DFT results

Q: What does DFT (PBEsol) give for a neutral oxygen-site vacancy (4-fold site) in M'-TaYO₄ (24-atom cell, from the pure elements)?
A: The formation energy E_f is 6.06 eV.